Calculated properties

compound & system & method & remark & result \\
\hline
surface reaction HCHO* → CH2* + O* over Ir(111) at a Me-amd coverage of 2.5 per nm² & 1.61 nm² cell, Me-amd: N,N'-dimethylacetamidinate & optB88-vdW//rev-vdW-DF2 & the same calculation in rev-vdW-DF2 missed its lab check on clean surfaces' barriers & intrinsic activation energy of the surface step, from the adsorbed reactant 1.07 eV; reverse barrier referenced to the products adsorbed separately 1.08 eV \\
gaseous V(OH)(OEt)3 & name: triethoxo(hydroxo)vanadium & G0W0@ωB97X-D3(BJ)//ωB97X-D3(BJ) & not checked against measurements & binding energy of occupied level 13, counted from the highest, with levels of like energy grouped 15.9 eV; binding energy of occupied level 14, counted from the highest, with levels of like energy grouped 16.0 eV; binding energy of occupied level 15, counted from the highest, with levels of like energy grouped 16.1 eV; binding energy of occupied level 16, counted from the highest, with levels of like energy grouped 16.2 eV; binding energy of occupied level 17, counted from the highest, with levels of like energy grouped 16.2 eV; binding energy of occupied level 18, counted from the highest, with levels of like energy grouped 20.2 eV \\
reaction Mo(CH2CHCH2)Cp(CO)2* + O* → Mo(cyclo[CCHCHCHCH])(CH2CHCH2)(CO)2* + OH* on Mo(110) precovered with 4.6 O per nm² & periodic surface cell of 1.75 square nanometres & RPBE//rev-vdW-DF2 & the barrier may be too high, as the path starts above the reactants' lowest state; the clean surface's cell may differ in width & ΔEa,app (covered − clean), with gas-phase reference states 1.46 eV \\
amorphous In-Zn oxide (In:Zn = 1:1) & Zn atom (bonded to 4 O; 2.60 Å from the defect) at interstitial H (charge -1; as a hydroxyl; nearest metals Zn at 2.6 Å, Zn at 2.6 Å, In at 2.7 Å, In at 2.7 Å and Zn at 3.0 Å) & DFT-r2SCAN & such values missed their lab check; a learned potential made the glass; it may ionize in a larger cell; metals trap two of the electrons, and in HSE06 such forms are almost never as stable as charge +1; includes a lasting rearrangement of the glass & ⁶⁷Zn quadrupolar coupling constant C_Q 19.5 MHz; electric-field-gradient (EFG) asymmetry η 0.80 \\